Simulation summary

compound	system	theory	remark	result
decomposition of adsorbed CH₃CH₂C(C)(O)CHCC to adsorbed CH₃CH₂C(C)O and adsorbed CHCC on the Ru(101̄5) surface	-	r2SCAN+rVV10//rev-vdW-DF2	not checked against measurements	reaction energy (each species adsorbed separately) -0.64 eV
MoOCl₄* → MoCl₄* + O* on the Si-terminated (101̄1) surface of hexagonal MoSi₂	-	r2SCAN+rVV10//rev-vdW-DF2	this method puts whole depositions too far uphill; the surface itself rearranges	reaction energy (each species adsorbed separately) 0.14 eV
reaction TaCp(CO)* → Ta(Cp)* + CO* on Al-terminated Al3Ta(110)	-	r2SCAN+rVV10//rev-vdW-DF2	this method puts whole depositions too far uphill	reaction energy (each species adsorbed separately) 1.24 eV
clean (110) facet of Mo	reaction AcOH → C2H3O2* + H* (by C-H scission; AcOH = acetic acid), 1.12 nm² periodic slab model	optB88-vdW//r2SCAN+rVV10	not checked against measurements	reaction energy (from the separated reactants to the adsorbed products, with the surface annealed) -1.83 eV
RhH(PF₃)₄(ads) → Rh(PF₃)₄(ads) + H(ads) on Si-terminated RhSi(011) (MnP type, axes b < a < c)	-	rev-vdW-DF2	this method puts whole depositions too far uphill	reaction energy (each species adsorbed separately) -0.92 eV
step from cyclo[CCH(O)CHCHCHCH]* and O* (initial state) to cyclo[CCCH(O)CHCHCH]* and OH* (final state) on the Rh(211) facet	-	RPBE//rev-vdW-DF2	not checked against measurements	reaction energy (each species adsorbed separately) -0.31 eV
reaction AlCpCl2* → AlCpCl* + Cl* on Al-terminated θ-CuAl2(001)	-	rev-vdW-DF2	this method puts whole depositions too far uphill	reaction energy (each species adsorbed separately) 0.12 eV
Si(111) covered with adsorbed hydrogen	reaction SnCl4(g) + H* → SnCl3* + HCl(g) (exchange with a surface group; the two bonds swap partners) at a surface Si atom, computational cell spanning 1.15 nm^2	rev-vdW-DF2//r2SCAN+rVV10	not checked against measurements; other bonds change too	reaction energy (from the separated reactants to the separated products) -0.33 eV; reaction energy (from the separated reactants to the adsorbed products, before desorption) -0.60 eV; desorption energy of the gaseous product 0.26 eV
splitting of chemisorbed SiBrI₂ into adsorbed SiI₂ and a bromine adatom on Si-terminated Mo₃Si(110)	-	optB88-vdW//rev-vdW-DF2	not checked against measurements	reaction energy (each species adsorbed separately) 0.07 eV
the reaction H2* + F* → HF* + H* on Mo/N-terminated β-Mo2N(001)	-	optB88-vdW//rev-vdW-DF2	not checked against measurements	reaction energy (each species adsorbed separately) 1.19 eV
the reaction iPr-amd* → CH3CH(CH3)NC(CH2)NCH(CH3)CH3* + H* on Si-terminated CoSi2(111)	iPr-amd: N,N'-diisopropylacetamidinate	RPBE//rev-vdW-DF2	not checked against measurements	reaction energy (each species adsorbed separately) 0.30 eV
dissociation of adsorbed RuF into adsorbed Ru and F on Al-terminated RuAl(100)	-	optB88-vdW//rev-vdW-DF2	this method puts whole depositions too far uphill	reaction energy (each species adsorbed separately) -0.84 eV
dissociation of adsorbed Al(CH₃CH(CH₂)CH₃)Cl₂ into adsorbed Al(CH₃CH(CH₂)CH₃)Cl and Cl on Al/Ir-terminated IrAl(110)	-	r2SCAN+rVV10//rev-vdW-DF2	this method puts whole depositions too far uphill	reaction energy (each species adsorbed separately) 0.12 eV
clean (111) facet of Cu	reaction CH3S* → CH3* + S* at a full inhibitor layer of methanethiol (bound by MeSH → CH3S* + ½ H2; 6.1 per nm²), 1.48 nm² periodic slab model	RPBE//r2SCAN+rVV10	r2SCAN+rVV10 missed its lab check on layers' densities and losses; other bonds change too; the products may lie far above their lowest places	reaction energy (to the adsorbed products) 0.93 eV
hydroxylated monoclinic HfO₂(1̄11) with 2.3 terminal and 2.3 bridging OH/nm²	reaction O-H* + SiMe2(NMe2)2 → O-SiMe2(NMe2)* + HNMe2 (first ligand exchange), 1.31 nm² simulation cell	HSE06-D3(BJ)//r2SCAN+rVV10	not checked against measurements; other bonds change too	reaction energy (from the separated reactants to the separated products) -1.41 eV; reaction energy (from the separated reactants to the adsorbed products, before desorption) -1.84 eV; desorption energy of the gaseous product 0.43 eV
monoclinic ZrO₂(1̄11), hydroxylated (4.5 bridging OH per nm²)	reaction O-H* + MoCl5 → O-MoCl4* + HCl at a full inhibitor layer of acetylacetone (enol) (bound by Hacac + OH* → C5H7O2* + H2O; 3.0 per nm²), less one molecule per cell,, 1.33 nm² periodic slab model	r2SCAN+rVV10	not checked against measurements; the reference layer relaxed to a lower form	reaction energy (from the separated reactants to the adsorbed products) -1.38 eV; reaction energy (from the separated reactants to the separated products) -1.45 eV
amorphous SiO₂ surface bearing 4.1 OH groups per nm²	reaction O-H* + RuCp2 → O-Ru(C5H5)* + CpH (RuCp2 = bis(cyclopentadienyl)ruthenium) at a full inhibitor layer of bis(dimethylamino)dimethylsilane (bound by SiMe2(NMe2)2 + H* → SiC4H12N* + C2H7N; 2.1 per nm²), 1.45 nm² periodic slab model	ωB97M-V//r2SCAN+rVV10	not checked against measurements; one patch of a glass that a learned potential made; the separated products may be too high; the slab has a lower form	reaction energy (from the separated reactants to the separated products) 2.23 eV
Ge(110) with H termination away from the reaction site	reaction CH3* + H* → CH4(g) (recombinative desorption) at two bonded surface atoms (Ge-CH3 and Ge-H), 1.36 nm² simulation cell	r2SCAN+rVV10	not checked against measurements; the surface rearranged as it relaxed	reaction energy (to the separated products) 0.99 eV; reaction energy (to the adsorbed products, before desorption) 0.82 eV; desorption energy of the gaseous product 0.16 eV
conversion of adsorbed SiH₄ and adsorbed chlorine into adsorbed SiH₃ and adsorbed HCl on Ni/Si-terminated NiSi(111)	-	rev-vdW-DF2	not checked against measurements	reaction energy (each species adsorbed separately) 0.68 eV
amorphous TiO₂ surface bearing 4.1 OH groups per nm²	reaction MoCl5 → MoCl4* + Cl* at a full inhibitor layer of acetylacetone (enol) (bound by Hacac + OH* → C5H7O2* + H2O; 2.0 per nm²), 1.46 nm² periodic slab model	r2SCAN+rVV10	not checked against measurements; in the adsorbed product the ligand only bridges to the surface; one patch of a glass that a learned potential made	reaction energy (from the separated reactants to the adsorbed products) -1.24 eV
elementary step Al(CH₂CHCH₂)(N(CH₃)₂)* → Al(CH₂CHCH₂)* + N(CH₃)₂* over the Al/Rh-terminated RhAl(110) slab	-	r2SCAN+rVV10//rev-vdW-DF2	this method puts whole depositions too far uphill	reaction energy (each species adsorbed separately) 0.61 eV
a-SiCN:H with 39 at.% H (modeled as Si₃₆N₂₂C₂₈H₅₄)	reaction Si-H + HBr → Si-Br + H2 of one molecule with one Si-H bond, single representative site, d(Si–H) = 1.49 Å, attacked Si coordination: 2 H + 2 C, leaving H coordination: 1 Si	rev-vdW-DF2 on r2SCAN+rVV10 geometries	the same calculation in r2SCAN+rVV10 missed its lab check on reaction energies; the glass is a bond-switching model	reaction energy (from the free gas and the empty glass, with the by-product removed to the gas, negative if favourable) -0.81 eV
hydroxylated α-Al₂O₃ substrate, (0001) face, bridging OH site density 15.3 nm⁻²	reaction O-MoF5* + H2O → O-MoF4(OH)* + HF (co-reactant's ligand exchange; following O-H* + MoF6 → O-MoF5* + HF; the grafted Mo is bonded to one O of the surface), 1.37 nm² simulation cell	ωB97M-V//r2SCAN+rVV10	not checked against measurements; other bonds change too	reaction energy (from the separated reactants to the separated products) -0.55 eV; desorption energy of the gaseous product -0.05 eV
*AlHF₂ → *AlHF + *F over Ir(111)	-	RPBE//rev-vdW-DF2	this method puts whole depositions too far uphill; a bond is so stretched that an adsorbate may be little more than its pieces	reaction energy (each species adsorbed separately) 1.11 eV